Simulation summary

compound & case & theory & remark & result \\
\hline
[Cu(NH$_{3}$)(OH)(H$_{2}$O)$_{3}$]+ (solvent: water) & square pyramidal, doublet & B3LYP-D4/C-PCM with 12 explicit outer waters & a structure keeps a stray imaginary mode & average Cu–N(NH₃) bond distance 2.021 Å; mean Cu–OH bond distance 1.934 Å; mean copper–oxygen distance for inner-sphere water ligands 2.169 Å; no. of H-bonds donated to outer H₂O 8; number of hydrogen bonds accepted from outer-sphere water molecules 3 \\
[Cu(NH$_{3}$)$_{3}$(H$_{2}$O)]+ (solvent: water) & tetrahedral shape, 2S + 1 = 1 & B3LYP-D4/C-PCM with 12 explicit outer waters & - & average Cu–N(NH₃) bond distance 2.071 Å; mean copper–oxygen distance for inner-sphere water ligands 2.573 Å; no. of H-bonds donated to outer H₂O 3; number of hydrogen bonds accepted from outer-sphere water molecules 1 \\